Calculations on the (110) surface of AuGa (Pnma) (6.2 Å film) with r2SCAN yield a mean distance to the closest neighbouring atom of 2.520 Å, an extent of the slab's atomic coordinates along the surface normal of 5.697 Å and a shortest interatomic distance of 2.491 Å.

Calculations on neutral antisite Pt on the Mo sublattice (Pt_Mo) (site 1 of 4) in Pt3Mo7W2 (Pm, monoclinic) (24 atoms per supercell, pure elements as reference) with HSE06 (remark: doubtful: it includes the strain energy of another functional's geometry) yield a defect formation enthalpy ΔHf of -0.99 eV.

Calculations on a neutral vacancy on the Fr sublattice (V_Fr) in AgFrS (Cmcm, orthorhombic) (24 atoms per supercell, pure elements as reference) with HSE06 (remark: doubtful: it includes the strain energy of another functional's geometry) yield a defect formation enthalpy ΔHf of 3.10 eV.

Calculations on Sb substituting for Te in Hg3Se2Te (Cc) (1 in 6) with HSE06 (remark: doubtful: it includes the strain energy of another functional's geometry) yield a substitution energy E_sub of 1.42 eV.

With PBEsol, we obtain for Ba2Ga3Ge (P6/mmm) a polycrystalline shear wave velocity of 2.482 km/s and a ΘD (elastic) of 270.8 K.

With PBEsol, we obtain for Pb substituting for Mg in Mg2YPd5 (I4/mmm) (1 in 8) a D(E) averaged from about 0.4 eV below to about 0.4 eV above EF of 0.337 states/eV per atom.

Calculations on Sn7CdO8 (Amm2, orthorhombic) with SCAN+rVV10 yield a computed highest occupied to lowest unoccupied eigenvalue gap of 0.099 eV.

Measurements on BAs (cubic, F-43m) find a band gap of 2.1 eV (single crystal, (110) face, approximate, interior of cleaved surface, p-type, possible tip-induced band bending, scanning tunnelling spectroscopy). Calculations on cubic BAs(110) surface (F-43m, cubic) (thickness t = 16.9 Å) with LDA yield a computed energy band gap of 0.25 eV.

With BEEF-vdW, we obtain for InZn2Rh4Mg (P4/mmm, tetragonal) a D(E) averaged from about 0.4 eV below to about 0.4 eV above EF of 0.598 states/eV per atom.

With r2SCAN, we obtain for a neutral U vacancy in UOSe (P4/nmm) (24-atom cell) (remark: doubtful) a D(E) averaged from about 0.4 eV below to about 0.4 eV above EF of 0.686 states/eV per atom and a spin polarisation near the Fermi level of 93.66 %.

Calculations on PdHfSi (Pnma, orthorhombic) with optB86b-vdW (remark: doubtful: it includes the strain energy of another functional's geometry) yield a heat of formation of -0.95 eV per atom.

With N12-SX, we obtain for Ba4As2O (I4mm) a computed Eg^dir of 1.222 eV.